amorphous InGaZnO4 (cooled at 3 K/ps), Zn atom (bonded to 4 O; 3.53 Å from the defect) at an O vacancy (charge 0; the missing O was bonded to 2 Ga and 2 Zn; nearest metals Ga at 1.5 Å, Zn at 1.8 Å, Zn at 1.9 Å, Ga at 2.4 Å and Zn at 3.5 Å)
functional: DFT (r2SCAN)
remark: not checked against measurements; a learned potential made the glass; with the core hole its sign may differ
Zn 1s binding energy shift in the initial-state approximation, relative to the Zn mean in the pristine film: 0.26 eV
initial-state ΔBE(Zn 1s) vs. the same atom without the defect: 0.02 eV